Computed values

With PBE, we obtain for V_S× in cobalt(II,III) sulfide (I41/amd) (28-atom host supercell) a mean radial displacement of the defect's first coordination shell (positive outward) of 0.154 Å and a maximum change in position of a host atom of 0.222 Å.

With PET-OMAD-S (machine-learned potential), we obtain for Al7GaP2As6 (Imm2) a mean atomic volume of 22.2 Å^3/atom.

Calculations on alpha-quartz silicon dioxide (P3221) with PBEsol yield a CBM effective mass of 0.50 m₀. Experimentally, SiO2 (amorphous) has an electron mass of 0.5 m_e (film, tunnelling effective mass, thermally grown thin oxide, Fowler-Nordheim tunnelling).

Calculations on Mo2GaC MAX phase (P63/mmc) with r²SCAN yield an electronic density of states near the Fermi level (within about 0.4 eV) of 0.532 states/eV per atom.

Calculations on the (11-20) surface of W2MoTaN4 (P3m1) (5.8 Å film) with r²SCAN (remark: doubtful: it includes the strain energy of another functional's geometry) yield a surface energy per unit area of 2.58 J m⁻².

Calculations on the (010) surface of zirconium orthogermanate (Cmmm) (10.0 Å thick film) with r²SCAN yield a VBM depth below vacuum of 7.17 eV.

Calculations on the (110) surface of TiTaGe2Si2 (F222) (8.4 Å film) with LDA yield a mean nearest-neighbour distance of 2.533 Å, a film thickness (nucleus to nucleus) of 7.589 Å and a closest atom–atom distance of 2.495 Å.

With LDA+U, we obtain for the (100) surface of VNbO4 (I-4m2) (3.9 Å thick film) a net magnetization of 0.33 Bohr magnetons per atom.

Calculations on In3Ga2AsSb4 (R3m) with LDA yield a ΔHf of -0.10 eV per atom.

With PBEsol, we obtain for Ga_Zn in copper zinc tin sulfide (I-4) (1/4 substitution) (remark: doubtful) an average bond length at the dopant site (4 nearest neighbors) of 2.317 Å.

Calculations on tantalum mononitride (P63/mmc) with vdW-DF-C09 yield a computed energy gap of 0.00 eV. Experimentally, TaN (ε, hexagonal B35) has a band gap of 0 eV (a metal, no gap).

With revPBE+D3(BJ), we obtain for Br_S (site 4 of 7) in Sn4S7Se (P1) (1/14 substitution) (remark: doubtful: it includes the strain energy of another functional's geometry) a substitution energy E_sub of 0.02 eV.